We ran PBEsol ΔSCF on r2SCAN+rVV10 geometries on an O atom (in C3H9O4Si; bonded to C and Si; accepting an H bond from O) of the adsorbed product of the step O-SiHMe(OEt)* + O3 → O-SiH(OEt)(OOOMe)* (earlier: SiHMe(OEt)2 binds at O-H and loses OEt as EtOH) on α-cristobalite SiO2(101) surface with 4.9 single silanol groups per nm² (coverage = 0.61/nm2) (remark: not checked against measurements; the product may have lower forms) and found that its core-level O 1s binding-energy shift (relative to O bonded to C and Si in gaseous SiHMe(OEt)2) is 0.50 eV.

We ran LAK ΔSCF on r2SCAN geometries on an O atom (neighbours Zn at 1.91 Å (which has 4 O), In at 2.09 Å (6 O), In at 2.10 Å (6 O)) in amorphous In-Zn oxide (In:Zn = 1:2) (defect-free, quenched sample 5) (remark: not checked against measurements; a learned potential made the glass) and found that its O 1s core-level binding energy shift relative to the O average in the defect-free film is -0.32 eV.

When a surface O atom (bonded to 2 La, and to Ta of the adsorbate; level with the adsorbate-free surface's top heavy atom) beside the adsorbed product of the step O-Ta(NMe2)4* + H2O → O-Ta(NMe2)3(OH)* + HNMe2 (earlier: Ta(NMe2)5 binds at O-H and loses NMe2 as HNMe2) on hydroxylated hexagonal La2O3(0001) (10.0 OH/nm²) (coverage = 0.83/nm2) is calculated with r2SCAN ΔSCF on r2SCAN+rVV10 geometries (remark: its lab check passed, but had no case like this; one of several forms of this termination; the surface is metastable, as it has a lower form; the substrate's O line converged slowly; the product may have lower forms; a little less sure, as it converged slowly), the O 1s binding energy shift relative to the substrate peak is 0.70 eV and the ΔBE_final(O 1s) vs. substrate peak is 0.16 eV.

When the O atom (of those within 4 Å) whose 1s level changes most at an O vacancy (charge 0) in In-Ga-Zn oxide (amorphous, 1:2:1 metal atomic ratio) is calculated with HSE06 ΔSCF on r2SCAN geometries (remark: not checked against measurements; a learned potential made the glass; some sites include a lasting rearrangement of the glass), the avg. ΔBE(O 1s) (32 sites, vs. mean O BE of the defect-free film) is -0.14 eV, the lowest O 1s core-level shift among 32 sites, relative to the mean O 1s binding energy of the defect-free film is -1.20 eV, the O 1s binding energy minus its mean over O atoms in the defect-free film, highest of 32 sites is 0.67 eV, the 1σ spread of the O 1s core-level binding-energy shift over 32 sites is 0.50 eV, the average O 1s binding energy of the 7 sites bonded to 2 Ga and 1 Zn minus the average for O in the defect-free film is 0.13 eV and the average O 1s binding energy of the 3 sites bonded to 2 In and 1 Ga minus the average for O in the defect-free film is -0.39 eV.

When an O atom (bonded to N, and to 2 Hf of the surface) of intact adsorbed N2O on bare monoclinic HfO2(001) (coverage 0.95 per nm²) is calculated with HSE06 ΔSCF on r2SCAN+rVV10 geometries (remark: not checked against measurements; the surface is metastable, as it has a lower form), the O 1s core-level shift (CLS) from the line of O bound to N in gas-phase N2O is -3.57 eV.

When an O atom (neighbours Ga at 1.83 Å (which has 4 O), Zn at 1.91 Å (4 O), In at 2.31 Å (6 O); 2.6 Å from the defect) at interstitial H (charge -1; as H on metal; nearest metals Zn at 1.6 Å, Zn at 1.9 Å, Ga at 2.5 Å, Zn at 2.6 Å and Ga at 3.0 Å) in amorphous In-Ga-Zn oxide (In:Ga:Zn = 1:1:2) is calculated with r2SCAN ΔSCF (remark: not checked against measurements; a learned potential made the glass; usually not the lowest form at this charge; without the cell's charged background, about 0.2 eV higher per unit of positive charge), the O 1s core-level binding energy shift relative to the O average in the defect-free film is -0.80 eV.

We ran RPBE ΔSCF on r2SCAN+rVV10 geometries on an O atom (in C11H10Co2O5; bonded to C; O-C 1.16 Å; one of 4 alike) of the adsorbed product of the step CCTBA → CO* + C11H10Co2O5* (CCTBA dissociates at its Co-C bond) on clean Cu(111) surface (coverage = 1.14/nm2) (remark: not checked against measurements; the product may have lower forms) and found that its ΔEB(O 1s) + Φ(adsorbate-free surface), relative to gaseous Co2(CO)6(HC≡CtBu), O bonded to C is -2.87 eV.

We ran PBEsol ΔSCF on r2SCAN+rVV10 geometries on an O atom (bonded to C, and to Zr of the surface) of intact adsorbed EtCOOH on hydroxylated monoclinic ZrO2(-111) surface (4.5 bridging OH/nm²) (coverage = 0.75/nm2) (remark: not checked against measurements; at best metastable, as a reacted form is lower; a bond of the surface opens) and found that its O 1s core-electron binding-energy shift relative to molecular propanoic acid in the gas phase, O bound to C is -1.32 eV.

We ran PBEsol ΔSCF on HSE06 geometries on an O atom (bonded to 2 Si at 1.65 to 1.72 Å and 1 Hf at 2.40 Å; 3.5 Å from the defect's centre; 1.5 Å into the amorphous SiO2 from the interface) at interstitial H (charge +1; 0.9 Å into the amorphous SiO2 from the interface) in a stack of amorphous HfO2 on amorphous SiO2 (remark: atoms' shifts narrowly missed their lab check; one small model of the interface) and found that its O 1s core-level shift relative to the same atom in the defect-free structure is 0.60 eV, its initial-state contribution to the O 1s core-level shift relative to the same atom without the defect is 0.50 eV and its core-hole screening contribution to the O 1s shift with respect to the same atom in the absence of the defect is 0.10 eV.

We ran PBEsol ΔSCF on r2SCAN+rVV10 geometries on an O atom (in C5H7NiO2; bonded to C and Ni; one of 2 alike) of the adsorbed product of the step Si-H* + Ni(acac)2 → Si-Ni(acac)* + Hacac on H-terminated Si(100)-(2×1) (one H per dimer atom) (coverage = 0.85/nm2) (remark: not checked against measurements; the product may have lower forms) and found that its core-level O 1s binding-energy shift (relative to O bonded to C and Ni in gaseous Ni(acac)2) is -1.34 eV.

When an O atom (in C5H12AlO; bonded to C and Al, and to 2 Ta of the surface) of reacted AlMe2(OiPr) (split into C5H12AlO (on Ta) and H (on Ta)) on clean Ta(110) surface (coverage = 0.81/nm2) is calculated with RPBE ΔSCF on r2SCAN+rVV10 geometries (remark: not checked against measurements; other products may be lower), the core-level O 1s binding-energy shift (relative to O bonded to C and Al in gaseous AlMe2(OiPr), after adding the adsorbate-free surface's work function) is 0.14 eV.

We ran HSE06 ΔSCF on an O atom (bonded to 1 H at 0.96 Å and 3 Hf at 2.12 to 2.73 Å; bonded to the added H; 1.6 Å into the amorphous HfO2 from the interface) at interstitial H (charge +1; 0.7 Å into the amorphous HfO2 from the interface) in a stack of amorphous HfO2 film on amorphous In3GaZn2O8 (remark: atoms' shifts narrowly missed their lab check; one small model of the interface) and found that its O 1s binding energy shift relative to the average inside the defect-free amorphous HfO2 is 2.42 eV.

When an O atom (bonded to 2 Al at 1.72 to 1.74 Å with an angle of 119°; 3.1 Å from the defect's centre; 1.6 Å into the amorphous Al2O3 from the interface) at an O dangling bond (backed by two Al) (charge -1; 1.1 Å into the amorphous Al2O3 from the interface) in a stack of amorphous Al2O3 on single-layer MoS2 is calculated with HSE06 ΔSCF on HSE06+D3(BJ) geometries (remark: atoms' shifts narrowly missed their lab check; one small model of the interface; includes a wider rearrangement of the stack), the O 1s core-level shift relative to the same atom in the defect-free structure is -1.01 eV.

When an O atom (neighbours In at 2.10 Å (which has 5 O), In at 2.11 Å (6 O), In at 2.14 Å (5 O), In at 2.34 Å (6 O); 2.11 Å from the defect) at an O vacancy (charge +2; the missing O was bonded to 4 In; nearest metals In at 2.1 Å, In at 2.4 Å, In at 2.6 Å, In at 3.1 Å and In at 3.1 Å) in a-InZnO (In:Zn = 5:1) is calculated with r2SCAN ΔSCF (remark: not checked against measurements; a learned potential made the glass; without the cell's charged background, about 0.2 eV higher per unit of positive charge), the O 1s core-level binding energy shift relative to the O average in the defect-free film is 0.72 eV.

We ran HSE06 ΔSCF on r2SCAN geometries on an O atom (neighbours Zn at 1.95 Å (which has 4 O), Zn at 2.02 Å (4 O), Zn at 2.03 Å (4 O), Zn at 2.34 Å (3 O); 2.5 Å from the defect) at an O vacancy holding one H (charge -1; as H on metal; the missing O was bonded to 1 In and 3 Zn; nearest metals Zn at 1.7 Å, Zn at 1.9 Å, In at 2.1 Å, Zn at 2.6 Å and Zn at 2.9 Å) in a-InZnO (In:Zn = 1:5) (remark: not checked against measurements; a learned potential made the glass; it may ionize in a larger cell; metals trap two of the electrons, and in HSE06 such forms are almost never as stable as charge +1; without the cell's charged background, about 0.2 eV higher per unit of positive charge) and found that its O 1s core-level binding energy shift relative to the O average in the defect-free film is -0.62 eV.

We ran r2SCAN ΔSCF on HSE06 geometries on an O atom (bonded to 1 Si at 1.60 Å and 1 Hf at 2.00 Å with an angle of 101°; 2.3 Å from the defect's centre; 1.4 Å into the amorphous SiO2 from the interface) at interstitial H (charge -1; 2.5 Å into the amorphous SiO2 from the interface) in a stack of amorphous Hf0.5Zr0.5O2 film on amorphous SiO2 (remark: atoms' shifts narrowly missed their lab check; one small model of the interface) and found that its O 1s core-level shift relative to the same atom in the defect-free structure is -0.30 eV.